Calculated properties

HSE06 predicts that K2AuBi (Cmcm, #63) has a calculated band gap of 1.44 eV.